Relaxed structures from a DFT study of a free-standing (111) film of 5 cation layers cut from polar orthorhombic (Pca21) ZrO2; polar axis c, with 2 × (O replaced by NH) on each face per 46 Å² cell

They can include metastable forms, forms that only their symmetry keeps from distorting, and reference structures, such as a clean host or a free molecule. Many lattices were held, and may come from another functional. Learned potentials proposed many of the starting structures, and made any amorphous part.

A film (4 H, 4 N, 36 O and 20 Zr atoms), relaxed in r2SCAN+rVV10:
64
Lattice="7.1749 0 0 3.5716 6.3778 0 0 0 30.1" pbc="T T F"
H 8.613 5.84 7.01
H 3.598 2.452 7.095
N 8.742 5.76 8.021
N 3.548 2.564 8.114
O 4.669 6.346 8.068
O 6.985 2.539 8.692
Zr 3.496 4.9 8.933
Zr 1.774 1.585 9.023
Zr 5.212 1.403 9.108
Zr 7.278 4.601 9.305
O 3.407 0.274 9.794
O 9.07 3.726 9.879
O 5.243 4.365 9.859
O 6.482 0.055 10.209
O 4.707 2.038 10.986
O 1.55 1.442 11.065
O 7.251 4.599 11.399
Zr 3.488 0.469 11.945
Zr 5.39 3.713 12.021
O 3.414 4.487 12.034
Zr 8.888 3.359 12.102
Zr 7.193 0.249 12.185
O 6.963 2.294 12.693
O 5.452 5.783 12.754
O 5.21 0.085 12.874
O 2.919 2.041 13.171
O 8.282 4.05 13.976
O 5.172 3.501 14.076
O 7.253 0.232 14.355
Zr 7.057 2.469 14.865
O 3.408 0.11 14.994
Zr 8.971 5.726 14.982
Zr 5.267 5.408 15.078
Zr 3.603 2.269 15.245
O 5.479 1.409 15.737
O 3.346 4.336 15.651
O 1.564 2.051 15.845
O 6.519 4.048 16.168
O 4.735 6.006 16.994
O 8.753 5.516 17.068
N 3.633 2.289 17.376
Zr 3.439 4.446 17.814
Zr 1.812 1.37 17.959
Zr 5.202 1.077 18.07
O 6.948 2.146 18.071
Zr 7.15 4.308 18.12
O 6.941 6.307 18.714
O 8.976 3.492 18.775
O 5.168 4.106 18.907
O 10.109 6.039 19.209
O 1.617 1.2 20.048
O 4.651 1.678 20.062
O 7.216 4.342 20.397
Zr 3.456 0.086 20.908
Zr 8.739 3.006 20.936
Zr 5.333 3.465 20.856
Zr 10.571 6.354 21.106
O 3.33 4.005 21.169
O 6.879 2.108 21.642
O 5.271 5.515 21.669
O 8.742 6.049 21.868
N 2.686 1.674 22.441
H 3.351 2.179 23.018
H 2.149 1.102 23.09
